monoclinic HfO2 (P21/c), Lu on Hf's site next to Y on Hf's site, charge -1, spin 1/2, about C1 symmetry, nucleus: O with 3 Hf at 2.05 to 2.16 Å, 2.65 Å from the atom with the most spin / DFT-HSE06 (remark: this charge is never the stable one) / isotropic part of the ¹⁷O hyperfine tensor: -15.7 MHz / electron–nuclear dipolar coupling constant T for ¹⁷O (A∥ = A<sub>iso</sub> + 2T): -14.3 MHz / ¹⁷O quadrupole coupling constant: -1.57 MHz / asymmetry parameter η: 0.71 / spin-up minus spin-down electron count in the atom's Voronoi cell: 0.083 electrons / integrated s spin density inside the atomic PAW sphere: 0.003 electrons